DFT results

| crystal | symmetry | case | method | remark | result | experimental value |
|---|---|---|---|---|---|---|
| tetragonal Cd1 Mg1 Sc8 Zr2 | #139 | +1.6% isotropic strain within the (110) plane | GGA-PBEsol | - | lowest optical phonon at the zone centre (negative if imaginary) 67.80 cm⁻¹ | - |
| SnGeSeTe | P4mm | at 1.5 GPa | LDA | - | volume 25.4 Å³/atom | - |
| Ba4SiP | P4/mmm | - | LDA | without LO-TO splitting | highest zone-center phonon 228 cm-1 | - |
| tetragonal Mg2 Sr1 Zn2 | #139 | - | LDA | doubtful: it includes the strain energy of another functional's geometry | formation energy -0.15 eV/atom | - |
| α-GeTe | - | applied [11-20]–[1-100] shear of +5.4% | r²SCAN | - | mean distance to the nearest neighbour 2.779 Å; shortest distance from Te to its first shell of neighbours 2.779 Å; longest distance from Te to its first shell of neighbours 3.361 Å | - |
| TaNbAl | I4mm | - | r²SCAN | - | formation energy -0.17 eV/atom | - |
| hexagonal Al3 Hf2 Nb2 | #191 | at the lattice parameters of Hf2Zr2Al3 | PBEsol+DMFT | - | largest lasting moment of a d shell in the paramagnet 0.202 μB; largest instantaneous moment of a d shell 1.780 μB; mass enhancement of the quasiparticles 1.108 | - |
| hexagonal diamond Si | P63/mmc | +1% uniaxial strain along [0001], other dimensions held | modified Tersoff (force field) | - | lowest optical phonon at the zone centre (negative if imaginary) 186.4 cm⁻¹ | - |
| tetragonal Au5 Y1 | #123 | - | r2SCAN-L | - | volume 19.9 Å³/atom | - |
| monoclinic Cu2GeS3 | - | - | GGA-PBEsol | - | formation energy -0.37 eV/atom | formation enthalpy -213.7 kJ/mol (298 K, EMF) |
| hexagonal Ge1 Ir2 Pb1 | #187 | - | r²SCAN | - | highest zone-centre vibration of the computed cell 214.3 cm⁻¹; energy of mixing from IrPb and IrGe in the P63/mmc structure 66.60 meV/atom | - |
| rhombohedral Au1 Bi1 Te2 | #166 | - | HSE | - | computed band gap 0.00 eV | - |